Computed values

r2SCAN+rVV10 run on Ba2BiCl in R-3m, gap: own, wavelength: 2000, thickness: 500 finished: birefringence at a wavelength of 2000 nm = 0.011